Calculated properties

Within PBEsol+D3(BJ), AlPOTe2Se [P1] (remark: doubtful: it includes the strain energy of another functional's geometry) is found to have an energy of mixing from AlPOSe3 and AlPOTe3 in the P1 structure of 10.71 meV/atom.